DFT results

Crystal; Space group; Theory; Result
Ca2Te2O7; Cm, No. 8; DFT (r2SCAN); "Te–O nearest-neighbor distance 1.84 angstrom; Ca–O nearest-neighbor distance 2.29 angstrom"
CoNi6Al; P4/mmm, No. 123; DFT (r2SCAN); "Co–Ni nearest-neighbor distance 2.47 angstrom; Ni–Al nearest-neighbor distance 2.47 angstrom; shortest Ni–Ni distance 2.47 angstrom"